Simulation summary

Formula & System & Method & Remark & Result \\
\hline
gas-phase reaction NbCl5(SMe2) → NbCl5 + Me2S & - & PBE0-D3(BJ) & - & Nb-S bond length to the leaving ligand in the reactant 2.752 Å; total Wiberg-Mayer bond order to the dissociating ligand 0.38; relaxed force constant of the breaking bond 63 N/m; sum of Bader atomic charges over the leaving ligand in the reactant 0.16 e; electronic dissociation energy with fragments kept at their geometries in the reactant 126 kJ mol⁻¹ \\
neutral Si atom interacting with a neutral Sb atom in vacuum & for the lowest state found, signed by the polarity of the antimony end & scalar-relativistic r2SCAN & - & dipole moment at a separation of 2.2 Å -0.23 D \\
amorphous Si$_{3}$N$_{4}$ with surface densities of 4.3 NH$_{2}$ and 4.3 NH per nm² & reaction [C2H2N3]* + HfCp(NMe2)3 → NMe2* + [C2H2N3]Hf(C5H5)(NMe2)2 (HfCp(NMe2)3 = (cyclopentadienyl)tris(dimethylamido)hafnium) at a full inhibitor layer of 1,2,4-triazole (bound by triazole + NH2* → C2H2N3* + NH3; 3.4 per nm²), less one molecule per cell,, supercell area 1.16 nm², p$_{gas}$ = 10 Pa & transition-state theory on HSE06-D3(BJ)//r2SCAN+rVV10 & not checked against measurements; a lower path may exist; its edge-sharing tetrahedra may be unusually reactive; one patch of a glass that a learned potential made; the slab has a lower form; with estimated vibrations & log10(net TOF / s⁻¹) at 150 °C, without competing reactions -21.5; log10(net TOF / s⁻¹) at 250 °C, without competing reactions -18.4; log10(net TOF / s⁻¹) at 350 °C, without competing reactions -16.4 \\
gas-phase dissociative ionization e⁻ + Nb(OMe)2 → Nb(OMe)⁺ + OCH3 + 2 e⁻ & - & B2GP-PLYP-D3(BJ)//ωB97X-D3(BJ) & not checked against measurements & minimum energy thermochemically required for the reaction at 0 K 11.35 eV \\